Within DFT (PBEsol), Sr2YBiO2Te3 (Cm) is found to have a calculated bandgap of 1.64 eV.